At the r²SCAN level, orthorhombic Sr₂Cu₂Sn₃ in Cmcm shows a unscreened plasma energy of free electrons of 3.33 eV, a least unscreened plasma energy over polarisations of 2.39 eV, a lowest plasmon of 12.26 eV, a sunlight absorbed by an opaque piece of 50 %, a daylight through a 10 nm film of 22 % and a width of hyperbolic range of 0.00 eV. At the HSE06 level, tetragonal SrBi₃O₄Cl₃ in I4mm shows a calculated band gap of 1.73 eV. According to r²SCAN, tetragonal ScHfZrIn in P4/nmm has a states at the Fermi level of 0.88 per eV per atom. According to r²SCAN, triclinic Ni₂Ru₂Ir₅ in P1̄ has an interband ε2 (3 eV) of 19 and an interband ε2 (5 eV) of 6.3. At the r²SCAN+rVV10 level, orthorhombic Sr₂MgBiP in Cmc2₁ shows a mean Bader basin volume (Sr) of 20.9 Å³, a mean Bader basin volume (Mg) of 7.7 Å³, a mean Bader basin volume (Bi) of 59.6 Å³ and a mean Bader basin volume (P) of 41.9 Å³. At the r²SCAN+U level, triclinic Sr₂Cr₃O₈ in P1̄ shows an effective density of valence states at 300 K of 1.6e+20 per cm³, a distance to the next valence band of its spin of 0.11 eV and a distance to the valence top of the other spin of 1.15 eV. At the r²SCAN+rVV10 level, tetragonal LaCu₂Sb₂O₄Se₂ in I4/mmm shows an electrons per atom (filled shells, La 5d) of 1.1, a band centre from the Fermi level (filled shells, La 5d) of -4.88 eV, an electrons per atom (filled shells, La 4f) of 0.2, a band centre from the Fermi level (filled shells, La 4f) of -3.59 eV, an electrons per atom (filled shells, Cu 3d) of 9.7 and a band centre from the Fermi level (filled shells, Cu 3d) of -2.46 eV. According to r²SCAN+rVV10, triclinic C₂₀H₁₁ClN₂O₃ in P1̄ has an electrons per atom (filled shells, C 2p) of 2.6, a band centre from the valence band top (filled shells, C 2p) of -5.26 eV, an electrons per atom (filled shells, H 1s) of 0.6, a band centre from the valence band top (filled shells, H 1s) of -6.18 eV, an electrons per atom (filled shells, O 2p) of 4.3 and a band centre from the valence band top (filled shells, O 2p) of -4.54 eV. According to r²SCAN, tetragonal Sc₂VAuN in P4/mmm has a sizes of spin moments (with spin-orbit coupling, V) of 1.44 μB. According to r²SCAN+rVV10, orthorhombic C₂H₈NO₃P in P2₁2₁2₁ has an electron mass (along a) of 0.90 m_e, an electron mass (along c) of 1.2 m_e and an electron mass (along b) of 1.3 m_e. According to r²SCAN, La2MnScS5 in Cmc21 has a shear modulus of 36.3 GPa, a Young's modulus of 93.7 GPa, a Poisson ratio of 0.29, a density of 4.57 g/cm³, a hydrostatic bulk modulus of 73.8 GPa and a universal anisotropy index of 0.31. According to r²SCAN, KC8 in Fddd has a volume of 12.5 Å³ per atom. According to r²SCAN, orthorhombic Y₂SiO₄Se in Pbcm has an energy of formation of -3.30 eV per atom. At the r²SCAN level, Li4GeSiO6 in C2 shows an electron mass (along b) of 0.58 m_e, an electron mass (at 10° from a) of 0.59 m_e and an electron mass (at 10° from the normal to the ab plane) of 0.97 m_e. At the r²SCAN+rVV10 level, rhombohedral LaYTe₂ in R3̄m shows a field gradient Vzz (La) of -0.48 ×10²¹ V/m², a field gradient's asymmetry (La) of 0.00, a quadrupole coupling size (La) of 2.39 MHz, a highest NQR line (La) of 0.513 MHz, a field gradient Vzz (Y) of -0.16 ×10²¹ V/m² and a field gradient's asymmetry (Y) of 0.00. According to r²SCAN, tetragonal FeNi₂ in I4/mmm (remark: metallic, and in good metals electrons carry most of the heat) has a bulk over shear modulus of 2.28, a longitudinal sound speed of 6.08 km/s, a transverse sound speed of 3.20 km/s, a mean sound speed of 3.58 km/s, a Debye temperature of 480 K and a minimum lattice thermal conductivity of 1.4 W/(m K). According to r²SCAN, orthorhombic Sr₄Al₅Si₆ in Cmc2₁ has an energy of formation of -0.32 eV per atom. According to r²SCAN, cubic CsPdHg₃ in Pm3̄m has a mean Bader charge (Cs) of 0.76 e, a mean Bader charge (Pd) of -0.26 e and a mean Bader charge (Hg) of -0.17 e. According to r²SCAN, orthorhombic SrPa₂F₁₁ in Ibam has a magnetisation of 0.045 T and a spin polarisation at Fermi level of 100 %. According to r²SCAN+rVV10, Ba2LaMnSe5 in Cmc21 has a calculated band gap of 0.27 eV. At the r²SCAN level, tetragonal Ni₆GeSi in P4/mmm shows a states at the Fermi level per eV per atom of its element (Ni 3d) of 0.67, a states at the Fermi level per eV per atom of its element (Ge 4s) of 0.00, a states at the Fermi level per eV per atom of its element (Ge 4p) of 0.055 and a states at the Fermi level per eV per atom of its element (Si 3p) of 0.050. According to r²SCAN+U, tetragonal PbMn₂F₈ in I4̄2m has a field gradient Vzz (Pb) of -3.58 ×10²¹ V/m², a field gradient's asymmetry (Pb) of 0.00, a field gradient Vzz (Mn) of -2.82 ×10²¹ V/m², a field gradient's asymmetry (Mn) of 0.15, a quadrupole coupling size (Mn) of 22.5 MHz and a highest NQR line (Mn) of 6.72 MHz. At the r²SCAN level, orthorhombic Pt₂B in Fddd shows an interband ε2 (0.5 eV) of 63, an interband ε2 (0.75 eV) of 44, an interband ε2 (1 eV) of 36, an interband ε2 (1.25 eV) of 30, an interband ε2 (1.5 eV) of 24 and an interband ε2 (2 eV) of 19. According to r²SCAN, trigonal Lu₂CoGa₃ in P3̄m1 has a shear modulus of 63.2 GPa, a Young's modulus of 155 GPa, a Poisson ratio of 0.23, a density of 9.51 g/cm³, a hydrostatic bulk modulus of 95.3 GPa and a universal anisotropy index of 0.07. According to r²SCAN+rVV10, tetragonal Sr₈Sb₅I in I4̄ has an energy above hull of 0.0 meV/atom, a cohesive energy of 3.59 eV/atom, a density of 4.79 g/cm³ and a formation energy with spin-orbit coupling of -1.380 eV/atom. At the r²SCAN+rVV10 level, triclinic C₇H₉NO₆S in P1̄ shows a hole mass (at 3° from a) of 0.88 m_e and a hole mass (at 4° from b) of 4.3 m_e. According to r²SCAN, BaPt2GaGe in I4mm has a field gradient Vzz (Ba) of -12.1 ×10²¹ V/m², a field gradient's asymmetry (Ba) of 0.00, a quadrupole coupling size (Ba) of 68.8 MHz, a highest NQR line (Ba) of 34.4 MHz, a field gradient Vzz (Ga) of 4.99 ×10²¹ V/m² and a field gradient's asymmetry (Ga) of 0.00. At the r²SCAN level, orthorhombic Mg₂Hf₃Ag₂ in Cmmm shows a unscreened plasma energy of free electrons of 3.67 eV, a least unscreened plasma energy over polarisations of 2.44 eV, a lowest plasmon of 12.77 eV, a plasmonic quality −ε1/ε2 at 633 nm of 0.36, a sunlight absorbed by an opaque piece of 34 % and a daylight through a 10 nm film of 18 %. According to r²SCAN+U, monoclinic CoInGa₂O₆ in C2/c has an electron density of states mass of 17 m_e, an effective density of conduction states at 300 K of 1.7e+21 per cm³, a distance to the next conduction band of its spin of 0.00 eV, a hole mass of 3.9 m_e, a hole density of states mass of 6.0 m_e and an effective density of valence states at 300 K of 3.7e+20 per cm³. At the r²SCAN+U level, orthorhombic La₃MoO₇ in Cmcm shows a hole mass (along b) of 1.8 m_e, a hole mass (along a) of 3.4 m_e and a hole mass (along c) of 4.7 m_e. According to HSE06, monoclinic Zr₃NiPd₃As₄ in Pm has a calculated band gap of 0.00 eV. At the r²SCAN level, orthorhombic GaAsO₃ in Pcca shows a volume of 12.7 Å³ per atom.